Calculated properties

| Formula | Symmetry | Case | Theory | Computed min. direct gap [eV] |
|---|---|---|---|---|
| KGaGeS4 | I-4 | on the lattice of KGaSnS4 | HSE06 | 3.691 |
| Mg2CdZnO4 | P3m1, No. 156 | - | rSCAN | 1.430 |